Relaxed structures from a DFT study of AlClF adsorbed on Al-terminated D023-ZrAl3(110)

They can include metastable forms and reference structures, such as a clean host or a free molecule. Learned potentials proposed many of the starting structures, and made any amorphous part.

A slab (Al67ClFZr18), relaxed in rev-vdW-DF2 with the first 48 atoms held:
87
Lattice="12.1265 0 0 -0.2084 12.1247 0 0 0 25" pbc="T T F"
Al 6.063 0 6
Al 0.993 1.01 6
Al 8.05 2.021 6
Al 2.979 3.031 6
Al 10.036 4.042 6
Al 4.966 5.052 6
Al -0.104 6.062 6
Al 6.952 7.073 6
Al 1.882 8.083 6
Al 8.938 9.094 6
Al 3.869 10.104 6
Al 10.925 11.114 6
Al 3.529 0.505 7.417
Zr 10.662 1.439 7.417
Zr 5.437 2.602 7.417
Al 0.444 3.537 7.417
Al 7.502 4.546 7.417
Zr 2.508 5.481 7.417
Zr 9.41 6.644 7.417
Al 4.416 7.579 7.417
Al 11.474 8.588 7.417
Zr 6.481 9.523 7.417
Zr 1.256 10.685 7.417
Al 8.389 11.62 7.417
Al 6.063 0 8.834
Al 0.993 1.01 8.834
Al 8.05 2.021 8.834
Al 2.979 3.031 8.834
Al 10.036 4.042 8.834
Al 4.966 5.052 8.834
Al -0.104 6.062 8.834
Al 6.952 7.073 8.834
Al 1.882 8.083 8.834
Al 8.938 9.094 8.834
Al 3.869 10.104 8.834
Al 10.925 11.114 8.834
Zr 3.451 0.581 10.25
Al 10.584 1.516 10.25
Al 5.515 2.525 10.25
Zr 0.522 3.46 10.25
Zr 7.423 4.623 10.25
Al 2.43 5.558 10.25
Al 9.488 6.567 10.25
Zr 4.495 7.502 10.25
Zr 11.396 8.665 10.25
Al 6.403 9.599 10.25
Al 1.334 10.608 10.25
Zr 8.467 11.543 10.25
Al 6.07 0.001 11.579
Al 8.05 2.032 11.617
Al 10.032 4.04 11.577
Al -0.105 6.064 11.586
Al 1.884 8.085 11.585
Al 3.868 10.102 11.584
Al 1.007 1.021 11.713
Al 2.969 3.019 11.715
Al 4.984 5.064 11.723
Al 6.94 7.059 11.723
Al 8.95 9.105 11.719
Al 10.901 11.096 11.737
Zr 2.507 5.494 13.05
Zr 6.469 9.524 13.049
Zr 10.652 1.47 13.061
Zr 5.439 2.585 13.055
Zr 9.419 6.64 13.059
Zr 1.249 10.688 13.063
Al 8.411 11.586 13.328
Al 3.47 0.558 13.386
Al 0.54 3.48 13.367
Al 7.464 4.57 13.431
Al 4.482 7.513 13.421
Al 11.407 8.645 13.403
Al 10.08 4.089 14.212
Al -0.092 6.07 14.242
Al 1.88 8.086 14.241
Al 3.858 10.095 14.239
Al 5.805 12.101 14.226
Al 7.932 1.975 14.369
Al 1.032 0.993 14.542
Al 2.977 3.019 14.541
Al 4.984 5.053 14.546
Al 6.947 7.056 14.546
Al 8.947 9.134 14.551
Al 10.921 11.106 14.58
Al 10.331 1.594 15.779
F 8.538 1.727 16.162
Cl 11.292 1.81 17.669

A slab (Al67ClFZr18), relaxed in rev-vdW-DF2 with the first 48 atoms held:
87
Lattice="12.1265 0 0 -0.2084 12.1247 0 0 0 25" pbc="T T F"
Al 6.063 0 6
Al 0.993 1.01 6
Al 8.05 2.021 6
Al 2.979 3.031 6
Al 10.036 4.042 6
Al 4.966 5.052 6
Al -0.104 6.062 6
Al 6.952 7.073 6
Al 1.882 8.083 6
Al 8.938 9.094 6
Al 3.869 10.104 6
Al 10.925 11.114 6
Al 3.529 0.505 7.417
Zr 10.662 1.439 7.417
Zr 5.437 2.602 7.417
Al 0.444 3.537 7.417
Al 7.502 4.546 7.417
Zr 2.508 5.481 7.417
Zr 9.41 6.644 7.417
Al 4.416 7.579 7.417
Al 11.474 8.588 7.417
Zr 6.481 9.523 7.417
Zr 1.256 10.685 7.417
Al 8.389 11.62 7.417
Al 6.063 0 8.834
Al 0.993 1.01 8.834
Al 8.05 2.021 8.834
Al 2.979 3.031 8.834
Al 10.036 4.042 8.834
Al 4.966 5.052 8.834
Al -0.104 6.062 8.834
Al 6.952 7.073 8.834
Al 1.882 8.083 8.834
Al 8.938 9.094 8.834
Al 3.869 10.104 8.834
Al 10.925 11.114 8.834
Zr 3.451 0.581 10.25
Al 10.584 1.516 10.25
Al 5.515 2.525 10.25
Zr 0.522 3.46 10.25
Zr 7.423 4.623 10.25
Al 2.43 5.558 10.25
Al 9.488 6.567 10.25
Zr 4.495 7.502 10.25
Zr 11.396 8.665 10.25
Al 6.403 9.599 10.25
Al 1.334 10.608 10.25
Zr 8.467 11.543 10.25
Al 6.068 0.002 11.578
Al 8.05 2.009 11.604
Al 10.029 4.043 11.576
Al -0.105 6.066 11.585
Al 1.88 8.082 11.585
Al 3.87 10.103 11.587
Al 1.003 1.023 11.714
Al 2.969 3.022 11.711
Al 4.99 5.069 11.739
Al 6.94 7.059 11.721
Al 8.951 9.107 11.723
Al 10.908 11.102 11.721
Zr 10.657 1.456 13.047
Zr 5.452 2.571 13.076
Zr 2.51 5.481 13.059
Zr 9.42 6.641 13.05
Zr 6.471 9.526 13.058
Zr 1.258 10.674 13.05
Al 7.476 4.582 13.346
Al 3.433 0.564 13.371
Al 0.493 3.487 13.377
Al 4.481 7.522 13.4
Al 11.407 8.656 13.422
Al 8.432 11.591 13.424
Al 10.076 4.061 14.223
Al -0.097 6.073 14.239
Al 1.882 8.08 14.241
Al 3.856 10.094 14.243
Al 5.821 12.075 14.214
Al 8.141 2.054 14.358
Al 0.988 1.025 14.537
Al 2.922 3.057 14.532
Al 8.943 9.11 14.548
Al 10.906 11.117 14.545
Al 4.963 5.067 14.576
Al 6.941 7.036 14.553
Al 5.616 2.406 15.811
Cl 7.71 2.276 16.75
F 4.607 2.215 17.14

A slab (Al67ClFZr18), relaxed in rev-vdW-DF2 with the first 48 atoms held:
87
Lattice="12.1265 0 0 -0.2084 12.1247 0 0 0 25" pbc="T T F"
Al 6.063 0 6
Al 0.993 1.01 6
Al 8.05 2.021 6
Al 2.979 3.031 6
Al 10.036 4.042 6
Al 4.966 5.052 6
Al -0.104 6.062 6
Al 6.952 7.073 6
Al 1.882 8.083 6
Al 8.938 9.094 6
Al 3.869 10.104 6
Al 10.925 11.114 6
Al 3.529 0.505 7.417
Zr 10.662 1.439 7.417
Zr 5.437 2.602 7.417
Al 0.444 3.537 7.417
Al 7.502 4.546 7.417
Zr 2.508 5.481 7.417
Zr 9.41 6.644 7.417
Al 4.416 7.579 7.417
Al 11.474 8.588 7.417
Zr 6.481 9.523 7.417
Zr 1.256 10.685 7.417
Al 8.389 11.62 7.417
Al 6.063 0 8.834
Al 0.993 1.01 8.834
Al 8.05 2.021 8.834
Al 2.979 3.031 8.834
Al 10.036 4.042 8.834
Al 4.966 5.052 8.834
Al -0.104 6.062 8.834
Al 6.952 7.073 8.834
Al 1.882 8.083 8.834
Al 8.938 9.094 8.834
Al 3.869 10.104 8.834
Al 10.925 11.114 8.834
Zr 3.451 0.581 10.25
Al 10.584 1.516 10.25
Al 5.515 2.525 10.25
Zr 0.522 3.46 10.25
Zr 7.423 4.623 10.25
Al 2.43 5.558 10.25
Al 9.488 6.567 10.25
Zr 4.495 7.502 10.25
Zr 11.396 8.665 10.25
Al 6.403 9.599 10.25
Al 1.334 10.608 10.25
Zr 8.467 11.543 10.25
Al 6.066 0 11.588
Al 8.046 2.019 11.587
Al 10.034 4.046 11.587
Al -0.1 6.067 11.592
Al 1.869 8.085 11.569
Al 3.87 10.095 11.588
Al 0.996 1.013 11.702
Al 2.969 3.019 11.717
Al 4.986 5.067 11.728
Al 6.946 7.061 11.717
Al 8.954 9.107 11.725
Al 10.907 11.097 11.721
Zr 10.645 1.446 13.045
Zr 6.48 9.537 13.048
Zr 1.266 10.672 13.047
Zr 5.432 2.6 13.072
Zr 2.498 5.503 13.065
Zr 9.425 6.635 13.058
Al 3.462 0.558 13.441
Al 0.526 3.441 13.361
Al 7.463 4.599 13.384
Al 4.497 7.536 13.352
Al 11.425 8.64 13.431
Al 8.453 11.559 13.411
Al 6.067 0.002 14.244
Al 8.042 2.02 14.243
Al 10.043 4.033 14.242
Al 11.998 6.041 14.241
Al 1.907 8.131 14.217
Al 3.881 10.113 14.242
Al 0.977 0.99 14.503
Al 5.022 5.047 14.529
Al 6.94 7.06 14.539
Al 8.95 9.104 14.548
Al 10.911 11.103 14.543
Al 3.001 2.974 14.643
Al 2.408 5.444 15.799
F 2.551 3.701 16.369
Cl 2.267 6.606 17.58

A slab (Al67ClFZr18), relaxed in rev-vdW-DF2 with the first 48 atoms held:
87
Lattice="12.1265 0 0 -0.2084 12.1247 0 0 0 25" pbc="T T F"
Al 6.063 0 6
Al 0.993 1.01 6
Al 8.05 2.021 6
Al 2.979 3.031 6
Al 10.036 4.042 6
Al 4.966 5.052 6
Al -0.104 6.062 6
Al 6.952 7.073 6
Al 1.882 8.083 6
Al 8.938 9.094 6
Al 3.869 10.104 6
Al 10.925 11.114 6
Al 3.529 0.505 7.417
Zr 10.662 1.439 7.417
Zr 5.437 2.602 7.417
Al 0.444 3.537 7.417
Al 7.502 4.546 7.417
Zr 2.508 5.481 7.417
Zr 9.41 6.644 7.417
Al 4.416 7.579 7.417
Al 11.474 8.588 7.417
Zr 6.481 9.523 7.417
Zr 1.256 10.685 7.417
Al 8.389 11.62 7.417
Al 6.063 0 8.834
Al 0.993 1.01 8.834
Al 8.05 2.021 8.834
Al 2.979 3.031 8.834
Al 10.036 4.042 8.834
Al 4.966 5.052 8.834
Al -0.104 6.062 8.834
Al 6.952 7.073 8.834
Al 1.882 8.083 8.834
Al 8.938 9.094 8.834
Al 3.869 10.104 8.834
Al 10.925 11.114 8.834
Zr 3.451 0.581 10.25
Al 10.584 1.516 10.25
Al 5.515 2.525 10.25
Zr 0.522 3.46 10.25
Zr 7.423 4.623 10.25
Al 2.43 5.558 10.25
Al 9.488 6.567 10.25
Zr 4.495 7.502 10.25
Zr 11.396 8.665 10.25
Al 6.403 9.599 10.25
Al 1.334 10.608 10.25
Zr 8.467 11.543 10.25
Al 8.05 2.035 11.568
Al 10.031 4.036 11.593
Al 12.017 6.063 11.588
Al 1.884 8.085 11.586
Al 3.869 10.101 11.588
Al 5.866 12.122 11.587
Al 1.003 1.019 11.705
Al 2.978 3.03 11.694
Al 4.984 5.071 11.72
Al 6.939 7.058 11.725
Al 8.95 9.101 11.718
Al 10.906 11.093 11.731
Zr 5.45 2.592 13.046
Zr 2.5 5.499 13.045
Zr 6.468 9.525 13.049
Zr 10.644 1.45 13.079
Zr 9.418 6.63 13.058
Zr 1.257 10.687 13.065
Al 3.467 0.573 13.434
Al 0.539 3.457 13.369
Al 7.448 4.596 13.428
Al 4.478 7.518 13.411
Al 11.42 8.625 13.381
Al 8.435 11.542 13.355
Al 7.993 1.997 14.214
Al 10.058 4.073 14.242
Al -0.096 6.059 14.245
Al 1.883 8.092 14.243
Al 3.864 10.103 14.243
Al 5.841 12.111 14.242
Al 3.003 3.054 14.486
Al 4.977 5.068 14.542
Al 6.941 7.062 14.548
Al 8.953 9.106 14.541
Al 10.941 11.056 14.54
Al 1.028 0.978 14.62
Al 10.567 1.518 15.816
Cl 0.465 1.486 16.938
F 9.451 1.558 17.071
